## cubic Ca4PoTe3 (Pm-3m, no. 221)
GGA-PBEsol results
bulk modulus: 39 GPa

## monoclinic MoInOCl4 (C2, no. 5)
r²SCAN+rVV10 results
volume: 23.4 Å³ per atom